Simulation summary

## tetragonal GaBa2O3Cl (space group P4/nmm, tetragonal)
r2SCAN+rVV10 results
hole effective mass (harmonic mean over directions): 1.687 m₀

## LuSb2O4Cl (space group P4/mmm)
r2SCAN results
hole effective mass (harmonic mean over directions): 0.819 m₀

## monoclinic BiSbS2Te (space group Cm, monoclinic)
LDA results
remark: doubtful
hole effective mass (harmonic mean over directions): 0.205 m₀

## monoclinic Sc3Rb2KTe6 (space group Cm, monoclinic)
r2SCAN results
remark: doubtful
hole effective mass (harmonic mean over directions): 0.364 m₀

## MgCdZn2O4 (space group Pmm2)
r2SCAN-L results
remark: doubtful
hole effective mass (harmonic mean over directions): 0.657 m₀

## rhombohedral In2Sb2S3Se3 (space group R3m, rhombohedral)
r2SCAN results
hole effective mass (harmonic mean over directions): 0.848 m₀

## monoclinic YClI2 (space group C2/m, monoclinic)
r2SCAN+D3(BJ) results
hole effective mass (harmonic mean over directions): 1.030 m₀
highest Γ-point phonon frequency of the simulation cell: 256.6 cm-1

## tetragonal Y2MgSiO6 (space group I4/m, tetragonal)
PBEsol results
remark: doubtful
hole effective mass (harmonic mean over directions): 2.088 m₀

## orthorhombic SrBa3O8 (space group Immm, orthorhombic)
PBEsol results
hole effective mass (harmonic mean over directions): 2.685 m₀
highest Γ-point phonon frequency of the simulation cell: 922.2 cm-1

## rhombohedral BiYMg2O6 (space group R3, rhombohedral)
r2SCAN results
remark: doubtful
hole effective mass (harmonic mean over directions): 3.691 m₀

## orthorhombic BAl3P2As2 (space group Pmm2, orthorhombic)
PBEsol results
hole effective mass (harmonic mean over directions): 0.292 m₀
arithmetic mean of the Voigt and Reuss shear moduli: 49.70 GPa
Young's modulus E in the Hill approximation: 125.9 GPa
ν (Hill average): 0.267
HV (empirical estimate): 7.505 GPa

## Rb2MnI4 (space group I4/mmm)
PBEsol results
hole effective mass (harmonic mean over directions): 0.955 m₀
arithmetic mean of the Voigt and Reuss shear moduli: 5.47 GPa
Young's modulus E in the Hill approximation: 14.61 GPa
highest Γ-point phonon frequency of the simulation cell: 150.1 cm-1
maximum local spin moment: 4.349 Bohr magnetons
ν (Hill average): 0.335